Simulation summary

With HSE06, we obtain for Sn2Cd3Se2Te3 in C2/m, monoclinic a cell volume per atom of 28 A^3/atom.